According to HSE06 hybrid DFT, Al1 C2 Nb1 W2 (space group P63/mmc) (remark: doubtful: it includes the strain energy of another functional's geometry) has an energy of formation of -0.24 eV/atom. According to DFT (PBEsol), Mg3 Ru2 Ti3 (space group P-62m) has a volume of 16.9 Å³/atom.